Relaxed structures from a DFT study of these cases:
- the reaction Hf(CNCH3)* + CNCH3(g) → Hf(CNCH3)2* at a top Hf atom (originally bonded to 4 O and 3 Cl) on chlorinated monoclinic HfO2(-111), with 9.2 Cl per nm²
- the reaction Hf(CNCH3)2* + 4 Cl* → Hf vacancy + HfCl4(CNCH3)2(g) at a top Hf atom (originally bonded to 4 O and 3 Cl) on chlorinated monoclinic HfO2(-111), with 9.2 Cl per nm²
- the reaction Hf* + 4 Cl* → Hf vacancy + HfCl4(g) at a top Hf atom (originally bonded to 4 O and 3 Cl) on chlorinated monoclinic HfO2(-111), with 9.2 Cl per nm²
- the reaction Hf* + 4 Cl* + 2 CNCH3(g) → Hf vacancy + HfCl4(CNCH3)2(g) at a top Hf atom (originally bonded to 4 O and 3 Cl) on chlorinated monoclinic HfO2(-111), with 9.2 Cl per nm²
- a top Hf atom (originally bonded to 4 O and 3 Cl) carrying 1 CNCH3 on chlorinated monoclinic HfO2(-111), with 9.2 Cl per nm²
- a top Hf atom (originally bonded to 4 O and 3 Cl) carrying 2 CNCH3 on chlorinated monoclinic HfO2(-111), with 9.2 Cl per nm²

They can include metastable forms and reference structures, such as a clean host or a free molecule. Learned potentials proposed many of the starting structures, and made any amorphous part.

A slab (4 C, 24 Cl, 6 H, 36 Hf, 2 N and 60 O atoms), relaxed in r2SCAN+rVV10 with the first 42 atoms held:
132
Lattice="11.8704 0 0 -4.9449 11.0328 0 0 0 30" pbc="T T F"
Cl 4.511 2.11 6
Cl -1.092 5.788 6.001
Cl 5.171 9.465 6
Cl -0.351 2.509 6.469
Cl 5.913 6.187 6.468
Cl 0.31 9.863 6.469
Cl 7.944 3.608 6.684
Cl 2.34 7.286 6.684
Cl -3.265 10.963 6.684
Cl 7.888 0.628 6.99
Cl 2.283 4.305 6.99
Cl -3.322 7.982 6.99
O 10.39 0.469 8.192
Hf 9.594 2.335 8.177
O 4.785 4.146 8.191
Hf 3.989 6.012 8.177
O -0.821 7.824 8.192
Hf -1.616 9.69 8.177
Hf 3.752 2.41 8.281
Hf -1.853 6.087 8.281
Hf 4.413 9.765 8.281
O 4.139 0.48 8.472
O -1.466 4.158 8.473
O 4.799 7.835 8.473
Hf 6.124 0.074 8.667
Hf 0.519 3.752 8.666
Hf 6.784 7.429 8.666
O 1.78 2.051 8.759
O 8.045 5.729 8.76
O 2.44 9.406 8.759
Hf 0.452 0.42 8.874
Hf 6.717 4.098 8.874
Hf 1.112 7.775 8.874
O 5.896 2.092 9.122
O 0.29 5.77 9.121
O 6.556 9.447 9.121
O -0.585 2.196 9.509
O 5.681 5.873 9.509
O 0.076 9.551 9.509
O 8.383 2.891 9.671
O 2.777 6.569 9.671
O -2.828 10.246 9.671
O -1.835 6.593 10.345
O 3.733 2.92 10.352
O 4.443 10.249 10.403
O 6.618 0.162 10.713
O 0.973 3.866 10.747
O 7.283 7.55 10.738
O 0.237 0.317 10.999
O 6.499 3.947 10.963
O 0.886 7.664 10.973
Hf 5.441 2.003 11.217
Hf -0.151 5.712 11.258
Hf 6.123 9.361 11.298
O 4.198 0.413 11.492
O -1.433 4.088 11.571
O 4.934 7.72 11.603
Hf 0.4 9.655 11.636
Hf -0.29 2.333 11.66
Hf 8.484 3.447 11.738
O 4.01 5.373 11.709
Hf 5.941 5.878 11.656
Hf 2.911 7.181 11.697
Hf -2.692 10.856 11.683
O -1.546 9.079 11.801
Hf 8.386 0.067 11.936
O 9.671 1.695 11.923
Hf 2.766 3.812 11.927
Hf -2.799 7.478 11.867
O 8.047 5.53 12.289
O 2.446 9.191 12.291
O 1.732 1.881 12.362
O 7.2 1.882 12.441
O 1.596 5.656 12.476
O -3.963 9.326 12.529
O 4.463 2.862 12.757
O -1.104 6.586 12.801
O 5.179 10.216 12.912
O 5.898 5.034 13.641
O 0.563 10.194 13.633
O 3.291 7.303 13.743
O -0.13 2.864 13.783
O -2.379 10.988 13.795
O 8.488 3.501 13.939
O -3.204 7.352 13.933
O 3.104 11.028 14.035
O 2.686 4.046 14.054
Hf 7.811 5.491 14.363
O 0.795 7.491 14.352
Hf 1.488 1.663 14.471
Hf 2.203 9.009 14.489
Hf 4.619 3.427 14.649
O 0.243 -0.001 14.696
Hf 7.64 1.814 14.733
Hf 2.196 5.973 14.71
Hf -3.461 9.315 14.702
O 5.668 1.653 14.826
Hf -1.129 7.06 14.76
O -1.478 9.011 14.804
O -2.088 5.234 14.93
Cl 6.1 7.94 14.908
Hf 5.153 10.667 14.891
Hf 4.277 0.012 15.007
O 9.728 1.57 15.21
O 3.331 1.883 15.237
Hf -1.358 3.42 15.357
O 3.748 9.522 15.77
O 2.619 7.416 16.14
Cl 6.735 4.201 16.251
Cl 0.278 5.516 16.356
Cl 3.685 4.832 16.569
Cl 0.744 9.753 16.616
Cl 0.623 2.434 16.662
Cl -3.023 7.391 16.709
Cl -2.56 10.668 16.808
Cl 7.524 1.289 17.106
Hf 3.948 8.204 17.314
Cl 5.954 10.003 17.416
Cl 9.743 3.682 17.648
C 5.736 6.931 18.097
N 6.531 6.347 18.691
C 3.254 9.882 18.74
H 7.448 4.566 19.066
H 8.499 5.989 19.097
Cl 2.999 7.098 19.26
C 7.516 5.609 19.375
N 3.035 10.64 19.582
H 8.26 1.582 19.972
C 7.736 0.727 20.401
H 6.664 0.924 20.416
H 7.349 5.705 20.447
H 8.088 0.527 21.412

A slab (4 C, 24 Cl, 6 H, 36 Hf, 2 N and 60 O atoms), relaxed in r2SCAN+rVV10 with the first 42 atoms held:
132
Lattice="11.8704 0 0 -4.9449 11.0328 0 0 0 30" pbc="T T F"
Cl 4.511 2.11 6
Cl -1.092 5.788 6.001
Cl 5.171 9.465 6
Cl -0.351 2.509 6.469
Cl 5.913 6.187 6.468
Cl 0.31 9.863 6.469
Cl 7.944 3.608 6.684
Cl 2.34 7.286 6.684
Cl -3.265 10.963 6.684
Cl 7.888 0.628 6.99
Cl 2.283 4.305 6.99
Cl -3.322 7.982 6.99
O 10.39 0.469 8.192
Hf 9.594 2.335 8.177
O 4.785 4.146 8.191
Hf 3.989 6.012 8.177
O -0.821 7.824 8.192
Hf -1.616 9.69 8.177
Hf 3.752 2.41 8.281
Hf -1.853 6.087 8.281
Hf 4.413 9.765 8.281
O 4.139 0.48 8.472
O -1.466 4.158 8.473
O 4.799 7.835 8.473
Hf 6.124 0.074 8.667
Hf 0.519 3.752 8.666
Hf 6.784 7.429 8.666
O 1.78 2.051 8.759
O 8.045 5.729 8.76
O 2.44 9.406 8.759
Hf 0.452 0.42 8.874
Hf 6.717 4.098 8.874
Hf 1.112 7.775 8.874
O 5.896 2.092 9.122
O 0.29 5.77 9.121
O 6.556 9.447 9.121
O -0.585 2.196 9.509
O 5.681 5.873 9.509
O 0.076 9.551 9.509
O 8.383 2.891 9.671
O 2.777 6.569 9.671
O -2.828 10.246 9.671
O 3.757 2.915 10.372
O -1.821 6.607 10.394
O 4.426 10.257 10.384
O 6.608 0.198 10.73
O 1.016 3.878 10.747
O 7.294 7.558 10.752
O 0.213 0.271 10.986
O 6.487 3.946 10.989
O 0.887 7.657 10.981
Hf 5.442 2.035 11.237
Hf -0.151 5.728 11.293
Hf 6.112 9.345 11.264
O 4.185 0.412 11.474
O -1.391 4.074 11.469
O 4.866 7.756 11.462
Hf -0.288 2.302 11.625
Hf 0.352 9.668 11.624
Hf 8.536 3.494 11.678
Hf 6.009 5.966 11.674
Hf 2.935 7.182 11.708
Hf -2.696 10.826 11.67
Hf 8.388 0.061 11.921
O 9.673 1.658 11.859
Hf 2.775 3.782 11.931
O 4.037 5.368 11.863
O -1.554 9.052 11.861
Hf -2.794 7.375 11.996
O 8.133 5.464 12.22
O 1.735 1.81 12.28
O 2.355 9.213 12.289
O 7.219 1.906 12.494
O 1.642 5.644 12.526
O -3.982 9.279 12.523
O 4.489 2.845 12.847
O -1.064 6.549 12.899
O 5.1 10.113 12.9
O 6.132 6.216 13.587
O -0.172 2.833 13.674
O 0.469 10.249 13.733
O 8.847 3.512 13.792
O 3.22 7.404 13.809
O -2.381 10.982 13.804
O 2.381 3.707 14.02
O 3.03 11.027 14.035
O -3.237 7.333 14.129
Hf 1.5 1.703 14.399
Hf 2.131 9.039 14.419
O 0.162 0.07 14.534
Hf 7.735 1.99 14.526
Hf 7.668 5.369 14.486
O 6.474 3.635 14.557
Hf 2.296 5.79 14.599
Hf -3.563 9.35 14.575
O 0.861 7.462 14.678
Hf 4.466 3.357 14.792
Hf 5.089 10.606 14.848
O -1.564 8.965 14.901
O 9.691 1.507 14.998
Hf -1.136 7.006 14.988
O -2.145 5.262 15.123
Hf -1.384 3.419 15.184
Hf -0.812 10.801 15.189
O 3.363 1.711 15.334
O 3.941 5.09 15.408
Cl 6.264 8.477 15.605
O 3.568 9.455 15.841
Cl 0.439 5.113 16.164
Cl 5.913 1.488 16.255
Cl 0.401 2.203 16.635
Cl 6.911 5.702 16.761
Cl 0.763 9.511 16.823
Cl -2.801 10.484 16.868
Cl 8.745 3.094 16.99
Cl 2.82 6.941 17.281
Cl -1.708 7.244 17.368
Cl 5.338 10.89 17.673
Hf 3.465 9.235 17.848
C 7.544 0.243 18.605
C 5.342 8.202 18.707
H 6.369 3.062 18.859
H 7.951 6.609 19.014
N 7.205 1.216 19.124
N 6.331 7.834 19.169
H -3.578 8.263 19.54
C 7.598 7.429 19.64
C 6.811 2.462 19.655
H 7.693 2.978 20.032
Cl 2.607 8.799 20.065
H 6.092 2.303 20.458
H 7.514 7.124 20.682

A slab (4 C, 24 Cl, 6 H, 36 Hf, 2 N and 60 O atoms), relaxed in r2SCAN+rVV10 with the first 42 atoms held:
132
Lattice="11.8704 0 0 -4.9449 11.0328 0 0 0 30" pbc="T T F"
Cl 4.511 2.11 6
Cl -1.092 5.788 6.001
Cl 5.171 9.465 6
Cl -0.351 2.509 6.469
Cl 5.913 6.187 6.468
Cl 0.31 9.863 6.469
Cl 7.944 3.608 6.684
Cl 2.34 7.286 6.684
Cl -3.265 10.963 6.684
Cl 7.888 0.628 6.99
Cl 2.283 4.305 6.99
Cl -3.322 7.982 6.99
O 10.39 0.469 8.192
Hf 9.594 2.335 8.177
O 4.785 4.146 8.191
Hf 3.989 6.012 8.177
O -0.821 7.824 8.192
Hf -1.616 9.69 8.177
Hf 3.752 2.41 8.281
Hf -1.853 6.087 8.281
Hf 4.413 9.765 8.281
O 4.139 0.48 8.472
O -1.466 4.158 8.473
O 4.799 7.835 8.473
Hf 6.124 0.074 8.667
Hf 0.519 3.752 8.666
Hf 6.784 7.429 8.666
O 1.78 2.051 8.759
O 8.045 5.729 8.76
O 2.44 9.406 8.759
Hf 0.452 0.42 8.874
Hf 6.717 4.098 8.874
Hf 1.112 7.775 8.874
O 5.896 2.092 9.122
O 0.29 5.77 9.121
O 6.556 9.447 9.121
O -0.585 2.196 9.509
O 5.681 5.873 9.509
O 0.076 9.551 9.509
O 8.383 2.891 9.671
O 2.777 6.569 9.671
O -2.828 10.246 9.671
O 3.784 2.924 10.388
O -1.871 6.593 10.402
O 4.441 10.295 10.414
O 1.003 3.853 10.728
O 6.632 0.209 10.752
O 7.286 7.548 10.752
O 0.235 0.285 10.998
O 6.507 3.971 10.985
O 0.878 7.644 10.987
Hf 5.449 2.025 11.299
Hf -0.187 5.7 11.271
Hf 6.11 9.373 11.284
O 4.843 7.768 11.379
O 4.198 0.408 11.459
O -1.431 4.092 11.482
Hf -0.265 2.313 11.625
Hf 5.982 5.978 11.561
Hf 0.384 9.661 11.589
Hf 8.522 3.477 11.715
Hf 2.922 7.178 11.685
Hf -2.681 10.832 11.687
O 9.675 1.692 11.85
O 4.074 5.377 11.846
O -1.556 9.049 11.829
Hf 8.425 0.071 12
Hf 2.845 3.749 11.971
Hf -2.782 7.426 12.016
O 2.423 9.217 12.239
O 1.79 1.839 12.28
O 1.599 5.549 12.436
O 7.932 5.528 12.398
O 7.263 1.926 12.538
O -3.971 9.28 12.542
O 4.518 2.833 12.897
O -1.105 6.552 12.904
O 5.167 10.128 12.94
O -0.147 2.829 13.612
O 0.457 10.067 13.606
O 3.006 7.276 13.711
O 8.84 3.618 13.825
O -2.317 10.98 13.789
Cl 5.785 6.799 13.943
O 2.553 3.743 14.123
O -3.189 7.378 14.172
O 3.095 10.957 14.176
Hf 1.548 1.766 14.38
Hf 2.125 9.021 14.35
O 0.261 0.208 14.495
Hf 7.793 5.391 14.546
Hf 1.844 5.725 14.487
Hf 7.653 1.997 14.648
Hf -3.506 9.401 14.621
O 6.455 3.874 14.688
O 0.824 7.54 14.805
O 5.726 1.411 14.932
O 9.756 1.558 14.948
Hf 5.278 10.681 14.931
O 0.041 5.109 14.968
Hf -1.136 6.966 15.045
Hf 4.553 3.152 15.073
Hf -1.342 3.551 15.128
Hf -0.625 10.899 15.093
O -1.559 9.009 15.19
O 3.258 1.603 15.489
O -2.337 5.34 15.496
O 6.702 9.128 15.735
Cl 3.892 8.72 16.027
Cl 3.537 5.422 16.242
Cl 0.482 2.607 16.613
Cl 1.039 10.013 16.676
Cl 8.467 3.014 16.88
Cl 7.004 6.394 16.889
Cl -3.002 10.345 17.256
Cl 5.096 3.006 17.462
Cl -0.623 6.945 17.464
Cl 5.384 11.006 17.53
Hf 6.845 8.928 17.762
C 4.987 7.786 18.642
H 2.087 6.795 18.782
N 4.074 7.204 19.04
C 8.356 7.658 19
H 3.118 5.411 19.232
C 2.924 6.47 19.406
N -2.905 6.949 19.676
H -2.244 5.03 19.89
Cl 6.834 9.804 20.051
H -1.07 6.308 20.271
C -2.113 6.006 20.358
H 2.702 6.651 20.456
H -2.408 5.968 21.406

A slab (4 C, 24 Cl, 6 H, 36 Hf, 2 N and 60 O atoms), relaxed in r2SCAN+rVV10 with the first 42 atoms held:
132
Lattice="11.8704 0 0 -4.9449 11.0328 0 0 0 30" pbc="T T F"
Cl 4.511 2.11 6
Cl -1.092 5.788 6.001
Cl 5.171 9.465 6
Cl -0.351 2.509 6.469
Cl 5.913 6.187 6.468
Cl 0.31 9.863 6.469
Cl 7.944 3.608 6.684
Cl 2.34 7.286 6.684
Cl -3.265 10.963 6.684
Cl 7.888 0.628 6.99
Cl 2.283 4.305 6.99
Cl -3.322 7.982 6.99
O 10.39 0.469 8.192
Hf 9.594 2.335 8.177
O 4.785 4.146 8.191
Hf 3.989 6.012 8.177
O -0.821 7.824 8.192
Hf -1.616 9.69 8.177
Hf 3.752 2.41 8.281
Hf -1.853 6.087 8.281
Hf 4.413 9.765 8.281
O 4.139 0.48 8.472
O -1.466 4.158 8.473
O 4.799 7.835 8.473
Hf 6.124 0.074 8.667
Hf 0.519 3.752 8.666
Hf 6.784 7.429 8.666
O 1.78 2.051 8.759
O 8.045 5.729 8.76
O 2.44 9.406 8.759
Hf 0.452 0.42 8.874
Hf 6.717 4.098 8.874
Hf 1.112 7.775 8.874
O 5.896 2.092 9.122
O 0.29 5.77 9.121
O 6.556 9.447 9.121
O -0.585 2.196 9.509
O 5.681 5.873 9.509
O 0.076 9.551 9.509
O 8.383 2.891 9.671
O 2.777 6.569 9.671
O -2.828 10.246 9.671
O 3.768 2.887 10.364
O -1.878 6.575 10.418
O 4.448 10.269 10.398
O 6.628 0.188 10.731
O 0.993 3.871 10.738
O 7.281 7.54 10.762
O 0.227 0.28 10.998
O 6.495 3.96 10.966
O 0.882 7.642 10.987
Hf 5.474 1.999 11.228
Hf -0.201 5.715 11.283
Hf 6.114 9.372 11.292
O 4.22 0.405 11.523
O -1.422 4.085 11.538
O 4.866 7.755 11.464
Hf 5.986 5.956 11.551
Hf 0.38 9.64 11.634
Hf -0.276 2.306 11.654
O 4.031 5.366 11.747
Hf 2.92 7.173 11.697
Hf -2.682 10.825 11.674
Hf 8.514 3.482 11.755
O -1.563 9.042 11.806
Hf 8.408 0.073 11.949
O 9.672 1.681 11.87
Hf 2.791 3.765 11.906
Hf -2.797 7.411 12.05
O 2.444 9.195 12.248
O 1.788 1.828 12.267
O 7.928 5.495 12.381
O 7.228 1.927 12.492
O 1.589 5.593 12.484
O -3.965 9.286 12.54
O 4.566 2.922 12.796
O -1.079 6.585 12.916
O 5.16 10.144 12.938
O -0.15 2.737 13.667
O 0.491 9.958 13.668
O 3.065 7.288 13.778
O -2.349 10.983 13.788
O 8.788 3.536 13.886
O 2.563 3.737 14.021
Cl 5.6 6.348 13.991
O 3.088 11.004 14.041
O 8.548 7.333 14.155
Hf 1.502 1.695 14.409
Hf 2.194 9.008 14.4
Hf 1.934 5.686 14.54
O 0.2 0.108 14.588
Hf 7.79 5.321 14.628
Hf -3.489 9.351 14.638
Hf 7.616 1.926 14.651
O 5.633 1.313 14.787
Hf 4.559 3.107 14.755
O 6.506 3.681 14.914
O -1.516 8.924 14.905
Hf 5.13 10.719 14.915
O 0.953 7.494 15.033
O 0.161 5.098 15.099
Hf -1.056 6.947 15.053
Hf -0.726 10.875 15.104
O 9.659 1.602 15.154
Hf -1.285 3.545 15.277
O -2.24 5.323 15.294
O 3.313 1.7 15.442
Cl 6.375 8.661 15.878
O 3.587 9.439 15.886
Cl 3.655 5.069 16.332
Cl 0.738 2.556 16.589
Cl 7.131 5.757 16.915
Cl 0.723 9.839 16.89
Cl -2.734 10.47 16.857
Cl 7.413 1.382 17.194
Cl -1.322 7.189 17.46
Cl 9.857 3.588 17.577
Cl 10.35 0.132 17.655
Hf 3.242 9.999 17.799
C 2.355 7.843 18.196
H 0.431 5.42 18.261
N 1.898 6.829 18.504
H 2.044 4.801 18.741
C 4.902 8.621 18.715
C 1.313 5.596 18.879
H 7.826 7.781 18.862
N 5.828 8.093 19.158
C 7.065 7.587 19.62
H 6.988 6.513 19.773
H 1.011 5.659 19.924
Cl 2.502 10.367 20.029
H 7.318 8.091 20.552

A slab (4 C, 24 Cl, 6 H, 36 Hf, 2 N and 60 O atoms), relaxed in r2SCAN+rVV10 with the first 42 atoms held:
132
Lattice="11.8704 0 0 -4.9449 11.0328 0 0 0 30" pbc="T T F"
Cl 4.511 2.11 6
Cl -1.092 5.788 6.001
Cl 5.171 9.465 6
Cl -0.351 2.509 6.469
Cl 5.913 6.187 6.468
Cl 0.31 9.863 6.469
Cl 7.944 3.608 6.684
Cl 2.34 7.286 6.684
Cl -3.265 10.963 6.684
Cl 7.888 0.628 6.99
Cl 2.283 4.305 6.99
Cl -3.322 7.982 6.99
O 10.39 0.469 8.192
Hf 9.594 2.335 8.177
O 4.785 4.146 8.191
Hf 3.989 6.012 8.177
O -0.821 7.824 8.192
Hf -1.616 9.69 8.177
Hf 3.752 2.41 8.281
Hf -1.853 6.087 8.281
Hf 4.413 9.765 8.281
O 4.139 0.48 8.472
O -1.466 4.158 8.473
O 4.799 7.835 8.473
Hf 6.124 0.074 8.667
Hf 0.519 3.752 8.666
Hf 6.784 7.429 8.666
O 1.78 2.051 8.759
O 8.045 5.729 8.76
O 2.44 9.406 8.759
Hf 0.452 0.42 8.874
Hf 6.717 4.098 8.874
Hf 1.112 7.775 8.874
O 5.896 2.092 9.122
O 0.29 5.77 9.121
O 6.556 9.447 9.121
O -0.585 2.196 9.509
O 5.681 5.873 9.509
O 0.076 9.551 9.509
O 8.383 2.891 9.671
O 2.777 6.569 9.671
O -2.828 10.246 9.671
O 3.763 2.919 10.354
O -1.875 6.582 10.42
O 4.448 10.284 10.385
O 6.619 0.185 10.728
O 0.99 3.861 10.728
O 7.288 7.542 10.764
O 0.234 0.278 10.995
O 6.496 3.985 10.963
O 0.883 7.645 10.997
Hf 5.467 2.006 11.23
Hf -0.187 5.703 11.268
Hf 6.108 9.381 11.281
O 4.852 7.763 11.417
O 4.214 0.407 11.504
O -1.413 4.087 11.543
Hf -0.275 2.298 11.641
Hf 5.968 5.973 11.562
Hf 0.402 9.647 11.65
Hf 8.511 3.464 11.724
Hf 2.912 7.194 11.717
Hf -2.675 10.818 11.685
O 4.053 5.378 11.834
O -1.552 9.037 11.811
Hf 8.386 0.096 11.941
O 9.675 1.689 11.851
Hf 2.786 3.771 11.907
Hf -2.796 7.439 12.027
O 1.781 1.825 12.276
O 2.472 9.208 12.263
O 7.224 1.964 12.441
O 7.946 5.493 12.389
O 1.574 5.568 12.473
O -3.958 9.272 12.562
O 4.52 2.905 12.78
O -1.085 6.568 12.919
O 5.168 10.187 12.893
O 0.5 9.99 13.647
O -0.181 2.705 13.677
O 3.03 7.236 13.764
O -2.309 10.958 13.798
O 8.847 3.51 13.886
O 8.034 0.083 14.016
O 2.536 3.722 14.028
Cl 5.769 6.71 14.006
O -3.238 7.337 14.184
Hf 1.533 1.665 14.405
Hf 7.832 5.341 14.507
Hf 1.926 5.686 14.546
Hf 2.255 9.018 14.477
O 0.248 0.083 14.577
O 5.641 1.384 14.733
Hf 7.603 1.974 14.718
Hf 4.54 3.135 14.737
O 6.463 3.843 14.679
Hf -3.439 9.368 14.681
Hf 5.095 10.682 14.852
O 0.119 5.054 15.048
Hf -1.062 6.907 14.973
O 0.93 7.454 15.049
O -1.47 8.904 14.977
Hf -0.635 10.876 15.124
Hf -1.275 3.495 15.225
O 9.648 1.578 15.382
O 3.324 1.702 15.433
O -2.278 5.277 15.391
O 3.864 9.299 15.537
Cl 3.705 5.115 16.279
Cl 6.558 8.938 16.271
Cl 0.655 2.467 16.604
Cl 1.066 9.982 16.693
Cl -2.536 10.524 16.913
Cl 7.17 5.787 17.003
Cl 7.224 2.172 17.121
Cl -1.374 7.115 17.556
Cl 10.112 3.849 17.839
H 6.897 10.682 18.698
Hf 8.758 5.711 18.999
C 8.267 7.989 19.247
N -3.952 9.075 19.425
H 7.306 0.743 19.622
C -4.444 10.384 19.603
H 1.332 0.036 19.764
C 8.251 3.61 19.892
N 7.933 2.566 20.27
Cl 6.681 5.899 20.266
H 6.752 10.398 20.459
C 7.499 1.257 20.565
Cl -1.606 5.951 20.781
H 8.274 0.731 21.122
H 6.587 1.3 21.159

A molecule (4 C, 4 Cl, 6 H, 1 Hf and 2 N atoms), relaxed in r2SCAN+rVV10:
17
pbc="F F F"
Hf -1.163 1.295 1.332
Cl -0.738 2.708 -0.568
Cl -3.507 1.519 1.375
Cl -0.312 2.73 2.993
Cl -1.009 -0.761 2.569
C -1.504 -0.282 -0.435
N -1.777 -1.029 -1.274
C -2.16 -1.934 -2.287
H -2.331 -2.916 -1.849
H -3.075 -1.577 -2.756
H -1.37 -1.998 -3.034
C 1.115 0.718 0.884
N 2.244 0.511 0.741
C 3.631 0.295 0.603
H 4.082 1.155 0.11
H 3.801 -0.599 0.006
H 4.073 0.164 1.589
